At the DFT (PBEsol) level, As1 O1 Se1 in #139 shows a near-Fermi-level density of states (DOS, window half-width ≈ 0.2 eV) of 0.120 states/eV per atom. According to DFT-LDA, Al8 Fe4 Hf1 in #139 (at 10 GPa) has a volume per atom of 12.5 Å3/atom. According to DFT (PBEsol), V4CrCo3 in P4/mmm (-1% biaxial strain in the (001) plane) has a volume per atom of 11.6 Å3/atom. At the DFT (PBEsol) level, Cl2 I1 K1 Li2 in #121 (remark: doubtful) shows a m_h* (harmonic average over directions) of 1.972 mₑ. According to DFT (PBEsol), Pt2Sn3 in P21/m (+1.5% biaxial strain in the (010) plane) has a computed band gap E_g of 0.00 eV. At the rev-vdW-DF2 level, Pt1 Se4 Sn1 in #12 (remark: doubtful: two programs disagree under rev-vdW-DF2) shows a computed lowest direct band-gap energy E_dir of 0.791 eV. According to OFR2, Co1 Ni2 in #12 has a near-Fermi-level density of states (DOS, window half-width ≈ 0.2 eV) of 0.964 states/eV per atom, a spin polarization ratio near the Fermi energy of -68.65 % and a maximum local spin moment of 1.724 μ_B. At the DFT (r2SCAN) level, Cu3 Lu3 S5 Se1 in #157 shows a m_e* of 0.73 mₑ. According to SCAN+rVV10, O in #136 has a volume per atom of 15.8 Å3/atom. At the DFT (PBEsol) level, Be3 Pb1 S4 in #215 (remark: doubtful: the cell is unstable against strain in DFT) shows an elastic constant C11 of 95.32 GPa, an elastic constant C12 of 57.94 GPa and an elastic constant C44 of -23.59 GPa. At the PET-OMat-S (machine-learned potential) level, Sr2GaSe4 in P21/c shows an E_form of -1.38 eV/atom. According to DFT (r2SCAN), Pb2 S1 Se2 Zn1 in #36 has a volume per atom of 27.8 Å3/atom. At the BEEF-vdW level, In1 Ni2 Y2 in #71 shows a near-Fermi-level density of states (DOS, window half-width ≈ 0.2 eV) of 0.761 states/eV per atom. According to rVV10, Zr2HfS2Se4 in P3m1 (-1.5% biaxial strain in the (0001) plane) has an E(ε) − E(0) of 5.051 meV per atom and an average in-plane normal stress (+ tensile, − compressive) of -2.147 GPa. When V2O3 (R-3c) is measured, a = 4.952, c = 14.005 Å (corundum, 298 K) and the density is 4.843 g/cm³ (rhombohedral, 298 K). According to DFT (r2SCAN), corundum-type V2O3 in #167 has a cell length a of 4.981 angstrom, a c of 14.04 angstrom, a D_calc of 4.950 g/cc, an average distance from each atom to its closest neighbor of 1.974 angstrom, a shortest bond length from O to its first coordination sphere of 1.974 angstrom and a longest O–X distance (X = first-shell neighbor) of 2.068 angstrom. According to DFT-LDA, Pd2AuAgSn4 in P-3m1 (+1.5% uniaxial strain along [0001], other dimensions held) has a near-Fermi-level density of states (DOS, window half-width ≈ 0.2 eV) of 0.373 states/eV per atom.